Calculated properties

1. rhombohedral perovskite potassium niobate: PBEsol calculated smallest direct gap 3.050 eV
2. CrV2MoO6 in R3, -1.6% (0001) biaxial strain: HSE06 (remark: doubtful) magnetic moment 0.00 μB/atom
3. U2Ir2Ga in P4/mbm: r²SCAN magnetic moment 0.68 μB/atom
4. SrAgAl3Ga3 in P4mm, -1.5% (100) biaxial strain: vdW-DF2 density of states within about 0.2 eV of the Fermi level 0.254 states/eV per atom